| Formula | Space group | System | Functional | 193 nm refractive index (RI) of the film | Imaginary refractive index k of the film at 193 nm |
|---|---|---|---|---|---|
| tetragonal SrMg2Ga2N4 | P4/m | gap: HSE06, wavelength: 193, period: 100, width: 30, height: 150 | r2SCAN with the gap of HSE06, with independent particles | 2.33 | 1.13 |
| wurtzite-derived orthorhombic ZnSnN2 | Pna2_1 | gap: G0W0, wavelength: 193, period: 100, width: 30, height: 150 | r2SCAN with the gap of G0W0@r2SCAN, with independent particles | 2.39 | 1.02 |
| β-Ta3Ge | - | gap: HSE06, wavelength: 193, period: 100, width: 30, height: 150 | r2SCAN, with independent particles | 2.20 | 2.22 |
| cubic Ba2ZrTiO6 | Fm-3m | gap: HSE06, wavelength: 193, period: 100, width: 30, height: 150 | r2SCAN with the gap of HSE06, with independent particles | 2.35 | 0.34 |
| monoclinic Li3Se4 | C2/m | gap: HSE06, wavelength: 193, period: 100, width: 30, height: 150 | r2SCAN+D4 with the gap of HSE06, with independent particles | 2.26 | 1.06 |
| Pb3O2(SO4) | P21/m | gap: HSE06, wavelength: 193, period: 100, width: 30, height: 150 | r2SCAN with the gap of HSE06, with independent particles | 2.30 | 0.96 |
| orthorhombic CsCaInS3 | Cmcm | gap: G0W0, wavelength: 193, period: 100, width: 30, height: 150 | r2SCAN with the gap of G0W0@r2SCAN, with independent particles | 2.85 | 0.93 |
| tetragonal GaHfNbO6 | I-4 | gap: HSE06, wavelength: 193, period: 100, width: 30, height: 150 | r2SCAN with the gap of HSE06, with independent particles | 2.11 | 1.13 |
| monoclinic LuBiCl6 | C2 | gap: HSE06, wavelength: 193, period: 100, width: 30, height: 150 | PBEsol with the gap of HSE06, with independent particles | 2.17 | 1.23 |